First-principles data

- Sn2SSe, sheet: RPBE (remark: doubtful) ionization potential 4.4 eV
- GaSbSeTe$_2$, free-standing 2D crystal: DFT (PBE) ionization potential 5.0 eV
- ReVSe$_4$, free-standing 2D crystal: DFT-LDA ionization potential 5.4 eV
- MoWS$_4$, free-standing 2D crystal, +3% in-plane uniaxial strain perpendicular to the shortest lattice vector, other dimensions fixed: DFT-LDA ionization potential 6.0 eV
- GaSe, free-standing 2D crystal: HSE06 hybrid DFT ionization potential 6.4 eV
- GeSe, sheet, on the lattice of GeS: r2SCAN meta-GGA ionization potential 4.8 eV
- Sb$_2$Te$_3$, free-standing 2D crystal, biaxially strained in plane by +1.5%: r²SCAN+D3(BJ) ionization potential 5.1 eV
- BiSbSe3, sheet: HSE06@PBE ionization potential 5.9 eV
- Al$_2$SeS, free-standing 2D crystal, biaxially strained in plane by +1%: HSE06@PBE (remark: doubtful) ionization potential 6.5 eV
- Cd2In2O5, sheet: HSE06@PBE ionization potential 8.9 eV
- MoWSe$_4$, free-standing 2D crystal, at the lattice parameters of WMoS$_4$: HSE06@PBE ionization potential 5.2 eV
- InTe, free-standing 2D crystal: PBE+D3(BJ) ionization potential 5.1 eV
- As$_2$SeS$_2$, free-standing 2D crystal: HSE06 hybrid DFT ionization potential 6.3 eV
- AgBr, sheet: PBEsol+D3(BJ) ionization potential 6.3 eV
- GaTe, free-standing 2D crystal: HSE06 hybrid DFT ionization potential 5.7 eV
- BSb, sheet: r²SCAN+D3(BJ) ionization potential 4.7 eV
- Tl$_2$O, free-standing 2D crystal, biaxially strained in plane by -3%: DFT (PBE) ionization potential 4.8 eV
- GaAs, free-standing 2D crystal: r2SCAN meta-GGA ionization potential 5.4 eV
- Ge$_2$SeS, free-standing 2D crystal: DFT (PBE) ionization potential 4.3 eV
- WSeS, free-standing 2D crystal: DFT (PBE) (remark: doubtful) ionization potential 5.2 eV
- SnBi2Te4, sheet: DFT-LDA ionization potential 5.2 eV
- GaAsP2, sheet, +1.5% uniaxial strain along a shortest lattice vector, other dimensions held: DFT (PBEsol) (remark: doubtful) ionization potential 5.6 eV
- SnSe, free-standing 2D crystal, at the lattice parameters of GeSe: DFT (PBEsol) ionization potential 4.1 eV
- Zn$_2$PBr, free-standing 2D crystal: PBE+D3(BJ) (remark: doubtful) ionization potential 4.1 eV